Calculated properties

| crystal | space group | system | theory | cell length a [Å] | lattice constant b [Å] | c [Å] | ρ_calc [g/cm³] | nearest-neighbor distance averaged over all atoms [Å] | shortest Pd nearest-neighbour distance [Å] |
|---|---|---|---|---|---|---|---|---|---|
| PdPtNi2O4 | C2/m | +1.2% biaxial strain in the (100) plane | DFT (LDA) | 11.83 | 2.846 | 4.959 | 9.702 | 1.921 | 1.964 |